Calculated properties

AlSrGe in P-6m2, no. 187 by PBEsol (remark: without LO-TO splitting) → highest Γ-point phonon frequency 356 cm^-1
alpha-cadmium(II) sulfate in Pmn2₁, no. 31, -1.5% equibiaxial strain in (001) by PBE0@PBE → calculated minimum direct band gap 6.017 eV
TiZrMgO₅ in Amm2, no. 38, strained +4.5% in shear between [100] and [010] by PBEsol → hole effective mass (harmonic mean over directions) 3.253 m_e, elastic strain energy 5.996 meV atom⁻¹, shear stress component 3.456 GPa
Ni₂PdCo in C2/m, no. 12, +1% strain applied along the [100] axis by PET-OMat-S (machine-learned potential) → elastic strain energy 0.924 meV atom⁻¹, uniaxial stress (tension positive) 2.445 GPa
Ir₄Mn₃SrO₁₂ in Im-3, no. 204 by PBE+U → maximum atom-resolved spin moment 4.220 μ_B
yttrium orthoaluminate in R-3, no. 148, pressure: 4.5 GPa by HSE06 → calculated minimum direct band gap 6.591 eV
CdHgZr2S6 in R32, +1.6% biaxial strain in the (0001) plane by PBE0@PBE → calculated minimum direct band gap 2.787 eV
Ge₃SiO₈ in C2/m, no. 12 by PBE → calculated energy band gap 2.24 eV
zinc-blende SiSn by PBE → cell volume per atom 27.9 Å³/atom
CuNaBr₂ in R-3m, no. 166 by r2SCAN → calculated energy band gap 1.81 eV
MgCo6Ge3Si3 in P-6m2 by WC → electronic density of states near the Fermi level (within about 0.4 eV) 0.533 states/eV per atom
AlRuLa₂O₆ in P4/mmm, no. 123 by PBEsol → crystal density 7.284 g/cm3, average nearest-neighbor distance ⟨d_NN⟩ 2.061 Å, lattice parameter a 3.853 Å, lattice constant c 7.709 Å, average Ru-site bond length (6 nearest neighbors) 1.952 Å
Zn₂CdMg₃S₆ in P3m1, no. 156 by r2SCAN → effective mass of electrons 0.23 m_e
GaAl₆As₆Bi in R3m, no. 160 by MACE-MPA-0 (machine-learned potential) → ΔE_f -0.37 eV per atom
WHfO₅ in Pm, no. 6 by PBEsol (remark: doubtful: it includes the strain energy of another functional's geometry) → ΔE_f -2.68 eV per atom
MoW₃Se₄Te₃S in Pm, no. 6 by PET-MAD-S 1.6+D3(BJ) (machine-learned potential) → cell volume per atom 22.1 Å³/atom